Computed values

neutral aqueous hydrolysis of ScCl$_2$(H$_2$O)–NHSc(OH)$_2$(H$_2$O) (a cluster mimicking ScN) at the Sc–N bond, hydrolytic cleavage in neat water with 3 additional explicit waters; r2SCAN-D4/SMD//B3LYP-D4 (remark: this method missed its lab check; the change with temperature is unreliable; the metal has fewer neighbors than in many solids, so may react far more easily than its film; the metal may hold too few waters; ωB97M-V's barriers on metals are below measured ones; forms with a further bridge, which can be much lower, were left out); log10 of the Eyring rate per bond in s⁻¹ (80 °C, in pure water): 4.8; log10 of the Eyring rate per bond in s⁻¹ (160 °C, in pure water): 6.2
amorphous indium gallium zinc oxide with an atomic ratio of In:Ga:Zn = 1:3:6, O atom (neighbours Ga at 1.83 Å (which has 4 O), Zn at 1.93 Å (4 O), Zn at 1.98 Å (4 O); 2.61 Å from the defect) at interstitial H (charge -1; as H on metal; nearest metals Ga at 1.6 Å, Ga at 2.0 Å, Ga at 2.9 Å, In at 3.0 Å and Zn at 3.3 Å); LAK ΔSCF on r2SCAN geometries (remark: not checked against measurements; a learned potential made the glass; usually not the lowest form at this charge; without the cell's charged background, about 0.2 eV higher per unit of positive charge); core-level O 1s binding-energy shift (relative to its element's mean in the defect-free film): -0.46 eV
a shorted capacitor of polar (Pca21) HfO2 (001) between Zr(0001) electrodes, 8 cation planes thick, hcp Zr strained to fit the film, abrupt single-domain model, polarization counted from cubic fluorite, planes counted from the interface that the polarization points away from; r2SCAN+rVV10 (remark: not checked against measurements; the electrode is strained by up to 7.1%; an electrode reconstructed); out-of-plane polar cation-anion offset in cation plane 2: 0.30 Å; out-of-plane polar cation-anion offset in cation plane 3: 0.30 Å; out-of-plane polar cation-anion offset in cation plane 4: 0.30 Å; out-of-plane polar cation-anion offset in cation plane 5: 0.30 Å; out-of-plane polar cation-anion offset in cation plane 6: 0.30 Å; out-of-plane polar cation-anion offset in cation plane 7: 0.30 Å
indium zinc oxide (amorphous, 5 In per 1 Zn), In atom (bonded to 5 O; 3.94 Å from the defect) at an O vacancy (charge +2; the missing O was bonded to 4 In; nearest metals In at 1.8 Å, In at 2.4 Å, In at 2.9 Å, In at 3.0 Å and Zn at 3.2 Å); LAK on r2SCAN geometries (remark: such values missed their lab check, which had only other elements; a learned potential made the glass); quadrupole coupling C_Q of ¹¹⁵In: -272 MHz